Relaxed structures from a DFT study of the reaction SiH3* + H* → SiH2* + H2(g) (elimination from an adsorbed fragment; the group's H leaves with the other site's H) at the two atoms of one dimer (Si-SiH3 and Si-H) on otherwise H-covered 3C-SiC(001)-2×1

They can include metastable forms and reference structures, such as a clean host or a free molecule. Learned potentials proposed many of the starting structures, and made any amorphous part.

A slab (C48H32Si65), relaxed in r2SCAN+rVV10 with the first 48 atoms held:
145
Lattice="12.311 0 0 0 12.311 0 0 0 25" pbc="T T F"
H 1.539 1.739 6
H 4.617 1.739 6
H 7.694 1.739 6
H 10.772 1.739 6
H 1.539 4.416 6
H 4.617 4.416 6
H 7.694 4.416 6
H 10.772 4.416 6
H 1.539 7.895 6
H 4.617 7.895 6
H 7.694 7.895 6
H 10.772 7.895 6
H 1.539 10.572 6
H 4.617 10.572 6
H 7.694 10.572 6
H 10.772 10.572 6
Si 1.539 1.21 7.393
Si 4.617 1.21 7.393
Si 7.694 1.21 7.393
Si 10.772 1.21 7.393
Si 1.539 4.946 7.393
Si 4.617 4.946 7.393
Si 7.694 4.946 7.393
Si 10.772 4.946 7.393
Si 1.539 7.365 7.393
Si 4.617 7.365 7.393
Si 7.694 7.365 7.393
Si 10.772 7.365 7.393
Si 1.539 11.101 7.393
Si 4.617 11.101 7.393
Si 7.694 11.101 7.393
Si 10.772 11.101 7.393
C 0 1.539 8.399
C 3.078 1.539 8.399
C 6.156 1.539 8.399
C 9.233 1.539 8.399
C 0 4.617 8.399
C 3.078 4.617 8.399
C 6.156 4.617 8.399
C 9.233 4.617 8.399
C 0 7.694 8.399
C 3.078 7.694 8.399
C 6.156 7.694 8.399
C 9.233 7.694 8.399
C 0 10.772 8.399
C 3.078 10.772 8.399
C 6.156 10.772 8.399
C 9.233 10.772 8.399
Si 3.091 0 9.526
Si 6.146 0 9.525
Si 9.246 0 9.525
Si 12.297 0 9.526
Si 3.091 3.078 9.455
Si 6.149 3.077 9.455
Si 9.242 3.079 9.458
Si 12.294 3.079 9.458
Si 3.092 6.156 9.525
Si 6.151 6.156 9.526
Si 9.244 6.156 9.529
Si 12.292 6.156 9.527
Si 3.091 9.233 9.455
Si 6.149 9.234 9.455
Si 9.242 9.232 9.458
Si 12.294 9.232 9.458
C 1.539 3.079 10.54
C 7.692 3.08 10.53
C 1.539 9.232 10.54
C 7.692 9.231 10.53
C 1.54 0 10.577
C 4.616 0 10.626
C 7.696 0 10.57
C 10.774 0 10.627
C 4.616 3.076 10.582
C 10.773 3.08 10.591
C 1.537 6.156 10.579
C 4.618 6.156 10.625
C 7.696 6.156 10.572
C 10.772 6.156 10.632
C 4.616 9.235 10.582
C 10.773 9.231 10.591
Si 1.538 1.55 11.626
Si 7.7 1.554 11.616
Si 1.525 4.604 11.623
Si 7.716 4.613 11.633
Si 1.525 7.707 11.623
Si 7.716 7.698 11.633
Si 1.538 10.761 11.626
Si 7.7 10.757 11.616
Si 4.623 1.55 11.714
Si 10.767 1.552 11.717
Si 4.636 4.601 11.704
Si 10.745 4.608 11.729
Si 4.636 7.71 11.704
Si 10.745 7.703 11.729
Si 4.623 10.761 11.714
Si 10.767 10.759 11.717
C 6.181 4.601 12.748
C 6.181 7.71 12.748
C 0.019 1.545 12.762
C 3.062 1.545 12.76
C 6.18 1.542 12.75
C 9.213 1.544 12.756
C 0.014 4.613 12.779
C 3.074 4.606 12.761
C 9.199 4.618 12.765
C 0.014 7.698 12.779
C 3.073 7.704 12.761
C 9.199 7.693 12.765
C 0.019 10.766 12.762
C 3.062 10.766 12.76
C 6.18 10.769 12.75
C 9.213 10.767 12.756
Si 2.685 6.156 13.689
Si 0.347 0 13.792
Si 2.731 0 13.791
Si 6.508 0 13.782
Si 8.887 0 13.784
Si 0.342 3.072 13.813
Si 2.725 3.069 13.806
Si 6.521 3.07 13.792
Si 8.897 3.088 13.799
Si 0.275 6.156 13.818
Si 6.541 6.155 13.764
Si 0.342 9.239 13.813
Si 2.725 9.242 13.806
Si 6.521 9.241 13.792
Si 8.897 9.223 13.799
Si 9.049 6.155 14.008
H 3.439 0 15.097
H 5.79 0 15.083
H 9.595 0 15.09
H 11.955 0 15.099
H 3.446 3.088 15.106
H 5.78 3.054 15.08
H 9.606 3.073 15.104
H 11.955 3.071 15.123
H 3.458 6.155 15.134
H 3.446 9.223 15.106
H 9.606 9.237 15.104
H 11.955 9.24 15.123
H 5.78 9.257 15.08
H 12.022 6.156 15.184
Si 5.06 6.156 15.576
H 4.939 4.95 16.428
H 4.939 7.362 16.428

A slab (C48H32Si65), relaxed in r2SCAN+rVV10 with the first 48 atoms held:
145
Lattice="12.311 0 0 0 12.311 0 0 0 25" pbc="T T F"
H 1.539 1.739 6
H 4.617 1.739 6
H 7.694 1.739 6
H 10.772 1.739 6
H 1.539 4.416 6
H 4.617 4.416 6
H 7.694 4.416 6
H 10.772 4.416 6
H 1.539 7.895 6
H 4.617 7.895 6
H 7.694 7.895 6
H 10.772 7.895 6
H 1.539 10.572 6
H 4.617 10.572 6
H 7.694 10.572 6
H 10.772 10.572 6
Si 1.539 1.21 7.393
Si 4.617 1.21 7.393
Si 7.694 1.21 7.393
Si 10.772 1.21 7.393
Si 1.539 4.946 7.393
Si 4.617 4.946 7.393
Si 7.694 4.946 7.393
Si 10.772 4.946 7.393
Si 1.539 7.365 7.393
Si 4.617 7.365 7.393
Si 7.694 7.365 7.393
Si 10.772 7.365 7.393
Si 1.539 11.101 7.393
Si 4.617 11.101 7.393
Si 7.694 11.101 7.393
Si 10.772 11.101 7.393
C 0 1.539 8.399
C 3.078 1.539 8.399
C 6.156 1.539 8.399
C 9.233 1.539 8.399
C 0 4.617 8.399
C 3.078 4.617 8.399
C 6.156 4.617 8.399
C 9.233 4.617 8.399
C 0 7.694 8.399
C 3.078 7.694 8.399
C 6.156 7.694 8.399
C 9.233 7.694 8.399
C 0 10.772 8.399
C 3.078 10.772 8.399
C 6.156 10.772 8.399
C 9.233 10.772 8.399
Si 3.09 0 9.526
Si 6.144 0 9.525
Si 9.245 0 9.525
Si 12.299 0 9.526
Si 3.089 3.077 9.455
Si 6.147 3.078 9.456
Si 9.242 3.078 9.457
Si 12.3 3.077 9.455
Si 3.091 6.156 9.527
Si 6.146 6.155 9.531
Si 9.243 6.155 9.531
Si 12.298 6.156 9.527
Si 3.089 9.234 9.455
Si 6.147 9.233 9.457
Si 9.242 9.233 9.457
Si 12.3 9.234 9.455
C 1.539 3.078 10.534
C 7.694 3.082 10.533
C 1.539 9.233 10.534
C 7.694 9.229 10.533
C 1.539 0 10.575
C 4.616 0 10.626
C 7.694 0 10.572
C 10.772 0 10.626
C 4.615 3.075 10.583
C 10.774 3.075 10.583
C 1.539 6.156 10.574
C 4.617 6.155 10.634
C 7.694 6.156 10.588
C 10.772 6.156 10.634
C 4.615 9.236 10.583
C 10.774 9.236 10.584
Si 1.539 1.552 11.623
Si 7.694 1.554 11.617
Si 1.539 4.604 11.623
Si 7.694 4.611 11.643
Si 1.539 7.706 11.623
Si 7.694 7.7 11.643
Si 1.539 10.759 11.623
Si 7.695 10.757 11.617
Si 4.617 1.55 11.715
Si 10.772 1.55 11.716
Si 4.607 4.595 11.715
Si 10.782 4.595 11.715
Si 4.607 7.716 11.715
Si 10.782 7.716 11.715
Si 4.617 10.761 11.716
Si 10.772 10.761 11.715
C 0.019 1.546 12.759
C 3.058 1.545 12.759
C 6.177 1.541 12.755
C 9.212 1.541 12.755
C 0.024 4.611 12.761
C 3.053 4.611 12.761
C 6.164 4.578 12.76
C 9.225 4.578 12.76
C 0.024 7.7 12.761
C 3.053 7.7 12.761
C 6.164 7.733 12.76
C 9.225 7.733 12.76
C 0.019 10.766 12.759
C 3.058 10.766 12.759
C 6.176 10.77 12.756
C 9.212 10.77 12.755
Si 6.443 6.156 13.738
Si 8.946 6.155 13.738
Si 0.348 0 13.788
Si 2.73 0 13.788
Si 6.504 0 13.785
Si 8.884 0 13.785
Si 0.349 3.077 13.805
Si 2.729 3.077 13.805
Si 6.5 3.058 13.813
Si 8.888 3.059 13.813
Si 0.338 6.155 13.795
Si 2.74 6.155 13.795
Si 0.349 9.234 13.805
Si 2.729 9.234 13.805
Si 6.501 9.253 13.813
Si 8.888 9.252 13.813
H 3.438 -0.001 15.094
H 5.793 0.001 15.09
H 9.596 0.001 15.089
H 11.951 0 15.094
H 3.447 3.081 15.106
H 5.781 3.06 15.113
H 9.607 3.059 15.113
H 11.942 3.081 15.105
H 3.486 6.155 15.084
H 11.901 6.156 15.083
H 3.447 9.231 15.105
H 11.941 9.23 15.105
H 5.781 9.251 15.113
H 9.608 9.251 15.113
Si 7.694 6.156 15.667
H 7.697 4.918 16.485
H 7.694 7.4 16.476
